Simulation summary

formula, space group, system, theory, result
Hf3Ta3NbC7, P1, "boron at the carbon position (site 4 of 7), site fraction 1/14", r²SCAN, a-axis lattice constant 3.212 Å; b-axis lattice constant 5.567 Å; lattice parameter c 9.634 Å; ⟨d⟩ from the doped site to its 6 NNs 2.281 Å; volume change per atom 0.633 %
CaPdGe, P21/c, -, r²SCAN, a-axis lattice constant 6.021 Å; b-axis lattice constant 5.784 Å; lattice parameter c 7.917 Å; mass density 5.894 g/cm3; mean nearest-neighbour (NN) spacing 2.623 Å; β (conventional cell) 116.4 degrees
CoNi2Cu2, C2, -, r²SCAN, a-axis lattice constant 4.340 Å; b-axis lattice constant 12.38 Å; lattice parameter c 2.480 Å; mass density 9.212 g/cm3; mean nearest-neighbour (NN) spacing 2.463 Å; average distance from Cu to its 12 nearest neighbors 2.493 Å
LiCuIn2Se4, I-42m, "germanium at the indium position, site fraction 1/8", r²SCAN, a-axis lattice constant 5.878 Å; lattice parameter c 11.66 Å; ⟨d⟩ from the doped site to its 4 NNs 2.547 Å; volume change per atom -0.436 %
Mn2PtNi9, Cmmm, -, r²SCAN, a-axis lattice constant 5.065 Å; b-axis lattice constant 15.19 Å; lattice parameter c 3.578 Å
CdZn7S6Te2, Cm, "selenium at the tellurium position (next to 1 Cd and 3 Zn), site fraction 1/4", r²SCAN, a-axis lattice constant 13.67 Å; b-axis lattice constant 7.936 Å; lattice parameter c 6.498 Å; ⟨d⟩ from the doped site to its 4 NNs 2.469 Å; volume change per atom -1.512 %
lithium niobate-type MgTiO3, -, "hydrogen at the oxygen position, site fraction 1/24", HSE06, a-axis lattice constant 5.062 Å; lattice parameter c 13.71 Å; ⟨d⟩ from the doped site to its 4 NNs 2.108 Å; volume change per atom 0.387 %
LiNbO3-type ZnGeO3, R3c, "platinum at the germanium position, site fraction 1/8", r²SCAN, a-axis lattice constant 5.053 Å; lattice parameter c 13.14 Å; ⟨d⟩ from the doped site to its 6 NNs 2.015 Å; volume change per atom 1.621 %
TiNiSnS3, -, "arsenic at the tin position in a sheet, site fraction 1/6", r²SCAN, a-axis lattice constant 3.525 Å; b-axis lattice constant 9.597 Å; distance between the outermost atomic planes 6.109 Å; ⟨d⟩ from the doped site to its 3 NNs 2.602 Å; relative change in area per atom 0.383 %
Ba2Ag4Bi3Sb, C222, -, PBEsol, a-axis lattice constant 6.924 Å; b-axis lattice constant 6.963 Å; lattice parameter c 11.54 Å
Ga3B3NAs5, P2, "Sn substituting for As (site 1 of 3), 1 in 10", r²SCAN, a-axis lattice constant 5.002 Å; b-axis lattice constant 5.348 Å; lattice parameter c 7.667 Å; ⟨d⟩ from the doped site to its 4 NNs 2.377 Å; volume change per atom 2.130 %
Ba4Sr4Ge4AsSe15, Cm, -, HSE06, a-axis lattice constant 14.23 Å; b-axis lattice constant 14.19 Å; lattice parameter c 9.473 Å
Hf5Si3, P63/mcm, "aluminum at the hafnium position (8-fold site), site fraction 1/20", PBEsol, a-axis lattice constant 7.794 Å; lattice parameter c 5.424 Å; ⟨d⟩ from the doped site to its 8 NNs 2.738 Å; volume change per atom -0.887 %
Cu10In5B5Se18Br2, P1, intermediate pair, r²SCAN, a-axis lattice constant 10.32 Å; b-axis lattice constant 10.23 Å; lattice parameter c 10.71 Å; closest separation of the Br atom pair 4.445 Å
GeBi4Te7, P-3m1, "rhodium at the bismuth position (site 2 of 2), site fraction 1/16", r²SCAN+rVV10, a-axis lattice constant 4.335 Å; lattice parameter c 24.27 Å; ⟨d⟩ from the doped site to its 6 NNs 2.740 Å; volume change per atom -1.699 %
Hf3N2O3, Cm, -, r²SCAN, a-axis lattice constant 10.42 Å; b-axis lattice constant 4.026 Å; lattice parameter c 10.49 Å